First-principles data

Within r²SCAN+rVV10, ZnIn₂SnAs₄ [#121] is found to have an elongation of the Wulff polyhedron of 1.05, a Wulff shape flatness of 1, a relative area of the most exposed facet family in the Wulff construction of 52 %, an area-averaged γ of the equilibrium crystal shape (ECS) of 0.77 J m⁻², a formation energy at a particle size of 5 nm of -0.136 eV per atom and a sphericity Ψ of the equilibrium particle shape of 0.94.

Within a hydrogen-like model (on r²SCAN+rVV10's band mass), a Li interstitial (Liᵢ) in Zn₃TeSe₂ [#9] (remark: a hydrogen-like estimate) is found to have a donor transition level below the conduction band minimum of 0.02 eV and a distance of the deepest charge transition level from the closer band edge of 0.02 eV.

V₆CN₂ [#162] was studied in r²SCAN, where its net spin moment equals 0.00 μB per atom.

Hf₄GaN₂ [#194] was studied in r²SCAN, where its E_f equals -1.29 eV per atom.

scheelite-type strontium molybdate(VI) [#88] was studied in HSE, where its HSE06 Fermi surface complexity factor for electrons equals 1.1, its HSE06 electron effective mass along the lightest direction equals 2.01 m_e, its HSE06 electron effective mass along the heaviest direction equals 5.93 m_e, its min[E_CB2(k) − E_CB1(k)] for k near the CBM (HSE06) equals 0.14 eV, its assured Nv*K* for electrons (HSE06) equals 1.1 and its assured m*_DOS,e (HSE06) equals 2.73 m_e.

Within r²SCAN, a (331) slab of LiRh₂As [#225] is found to have an E_surf of 1.11 J m⁻².

Within r²SCAN+U, Y₄NiMn₃O₁₂ [#2] is found to have a mass per unit volume of 5.77 g/cc and a decomposition energy ΔEd (compound minus competing phases) of 8 meV per atom.

Within r²SCAN, Ta11InSi24 [C2] is found to have a computed bandgap energy of 0.00 eV.

A (001) slab of Nd₃Cu₄Ge₄ [#71] was studied in r²SCAN, where its E_surf equals 1.42 J m⁻².

ZnAs2 [P21/c] (carriers: electrons, level: amset, length: 16, thickness: 5, oxide: 1, gates: 2, supply: 0.7, off: -8) was studied in DEVSIM, from AMSET on r²SCAN's bands (remark: with a gap too narrow to bar tunnelling), where its on-state current of the n-type transistor equals 1403 μA/μm.

Within r²SCAN+U, Ca6Co3RhO12 [R-3] is found to have a computed bandgap energy of 0.16 eV.

Within r²SCAN+rVV10, Hg₅Se₄S [#156] is found to have a G of 12 GPa and a Young's modulus of 34 GPa.

YMo₂Fe₅Co₅ [#2] was studied in r²SCAN, where its computed bandgap energy equals 0.00 eV.

Y₅Pd₂Te₂ [#64] was studied in GGA-PBEsol, where its area-averaged γ of the equilibrium crystal shape (ECS) equals 0.84 J m⁻², its relative area of the most exposed facet family in the Wulff construction equals 39 %, its Wulff shape flatness equals 1.603, its elongation of the Wulff polyhedron equals 1.01, its sphericity Ψ of the equilibrium particle shape equals 0.90 and its formation energy at a particle size of 5 nm equals -0.846 eV per atom.

ZnGaAlO₄ [#95] was studied in r²SCAN, where its average volume per atom equals 9.9 Å³/atom.

In3AsO7 [P21/m] was studied in r²SCAN, where its average volume per atom equals 11.4 Å³/atom.